Simulation summary

bilayer of GaSe-type Ga2SSe (Se-Ga-Ga-S from the bottom) on ZrS2 in AbC CaaC stacking, stacking written from the bottom layer up, anion sites capitalized, lattice mismatch fully accommodated by strain by rev-vdW-DF2 (remark: not checked against measurements) => electrostatic potential step Δφ across the slab (vacuum above minus below) -75.2 mV
AbC AbC stacking configuration of the parallel MgBr₂-on-ZrSe₂ bilayer, stacking written from the bottom layer up, anion sites capitalized, lattice mismatch fully accommodated by strain by optB86b-vdW (remark: not checked against measurements) => electrostatic potential step Δφ across the slab (vacuum above minus below) 144.8 mV, rigid-layer shear mode frequency 15.9 cm⁻¹, rigid-layer breathing mode frequency 31.5 cm⁻¹
bilayer GaS (parallel, AbbA BccB stacking), with +2% biaxial strain applied, stacking notation starts at the bottom, capitals mark anions by HSE06-D3(BJ) on r²SCAN+rVV10 geometries (remark: not checked against measurements) => electrostatic potential step Δφ across the slab (vacuum above minus below) -1.2 mV
bilayer of H-WSeTe (Se-W-Te from the bottom) in AbA CbC stacking, bottom-up stacking notation, uppercase anions by optB86b-vdW (remark: not checked against measurements) => electrostatic potential step Δφ across the slab (vacuum above minus below) 1220.2 mV, rigid-layer shear mode frequency 8.8 cm⁻¹, rigid-layer breathing mode frequency 21.6 cm⁻¹
parallel bilayer of GaSe-type InTe in AbbA BccB stacking, bottom-up stacking notation, uppercase anions by HSE06-D3(BJ) on r²SCAN+rVV10 geometries (remark: not checked against measurements) => electrostatic potential step Δφ across the slab (vacuum above minus below) -31.3 mV
bilayer of GaSe-type GaInS2 (S-Ga-In-S from the bottom) on SnSe2 in AbC AccA stacking, stacking written from the bottom layer up, anion sites capitalized, lattice mismatch fully accommodated by strain by HSE06-D3(BJ) on r²SCAN+rVV10 geometries (remark: not checked against measurements) => electrostatic potential step Δφ across the slab (vacuum above minus below) -351.1 mV
a parallel bilayer of H-WTe2 on SnS2 in AbC BcB stacking, sites lettered from the bottom, anions in capitals, strained to a common lattice by HSE06-D3(BJ) on r²SCAN+rVV10 geometries (remark: not checked against measurements; rough at this method's coarser settings) => electrostatic potential step Δφ across the slab (vacuum above minus below) 91.3 mV